La2RhPdGe4 in Amm2, (110) surface, 6.2 Å film by HSE06 hybrid DFT -> calculated band gap E_g 0.00 eV
BaCrF8Sr2 in P-1, no. 2, (110) surface, 7.1 Å slab by HISS -> calculated band gap E_g 5.75 eV